bare Mo(110), reaction C2H5S* → C2H5* + S* at a full inhibitor layer of diethyl disulfide (bound by Et2S2 → 2 C2H5S*; 2.6 per nm²), 1.54 nm² cell by transition-state theory on r²SCAN+rVV10 (remark: this method missed its lab check on layers' densities and losses; the loss may only thin the layer; the product can fall back, so it assumes a further step that takes 1 s; the products may lie far above their lowest places; with estimated vibrations) => log10 of the site-normalised net rate (s⁻¹) at 150 °C, parallel reactions not considered 7.8, log10 of the site-normalised net rate (s⁻¹) at 250 °C, parallel reactions not considered 7.6, log10 of the site-normalised net rate (s⁻¹) at 350 °C, parallel reactions not considered 6.4, log10 of the site-normalised net rate (s⁻¹) at 450 °C, parallel reactions not considered 5.5
clean (111) surface of copper, (cyclopentadienyl)tris(dimethylamido)hafnium adsorbed on a full inhibitor layer of butyltrihydroxysilane (bound by Si(nBu)(OH)3 → SiC4H11O3* + ½ H2; 5.4 per nm²), less one molecule per cell,, 1.48 nm² slab cell, gas phase at 10 Pa by transition-state theory on rev-vdW-DF2//r²SCAN+rVV10 (remark: not checked against measurements; the reference layer relaxed to a lower form; with estimated vibrations) => log10(equilibrium coverage) of the molecularly adsorbed species at 250 °C, as a fraction of sites and with reactions neglected -11.3
clean (100)-oriented TiN surface, reaction TiBr4 → TiBr3* + Br* at a full inhibitor layer of aniline (bound by aniline → C6H6N* + ½ H2; 4.5 per nm²), less one molecule per cell,, A = 1.78 nm² per cell by optB88-vdW//r²SCAN+rVV10 (remark: not checked against measurements; from a constrained structure, not a true saddle; the top may be a constrained point on the way into the layer) => TS energy relative to separated reactants -0.28 eV, inhibitor-induced shift in transition-state energy (inhibited minus uninhibited surface, each at its best site) 2.71 eV
clean C54-TiSi₂(001), reaction MoCl5 → MoCl4* + Cl* at a full inhibitor layer of bis(dimethylamino)dimethylsilane (bound by SiMe2(NMe2)2 → SiC4H12N* + C2H6N*; 1.3 per nm²), A = 1.57 nm² per cell by optB88-vdW//r²SCAN+rVV10 (remark: not checked against measurements; from a constrained structure, not a true saddle; the inhibitors move aside, over an unknown barrier; the slab has a lower form) => TS energy relative to separated reactants -5.30 eV, transition-state energy relative to the adsorbed state 0.19 eV, inhibitor-induced shift in transition-state energy (inhibited minus uninhibited surface, each at its best site) 1.50 eV